Calculations on CuAu-ordered GaAlAs2 in P-4m2 with GW (G0W0 from PBE) yield a computed E_gap of 1.73 eV.

Calculations on InAlSb2 in P-4m2 with HSE06 hybrid DFT yield a computed E_gap of 1.15 eV.

Calculations on trigonal WSi₃C₄ in P3m1 with r2SCAN meta-GGA yield a computed E_gap of 0.00 eV.

Measurements on unstrained V (Im-3m) find a band gap of 0 eV (a metal, no gap). With optB88-vdW, we obtain for cubic vanadium in Im3̄m (+0.75% biaxial strain in the (110) plane) a computed E_gap of 0.00 eV.